Calculated properties

rock-salt YTe (Fm-3m), compare: structure
functional: PBE against the same structure
energy with respect to the lower-energy polymorph reported for the trial (PBE): 38 meV/atom

Th$_{2}$N$_{2}$Te (P-3m1), compare: structure
functional: PBE against the same structure
energy with respect to the lower-energy polymorph reported for the trial (PBE): 75 meV/atom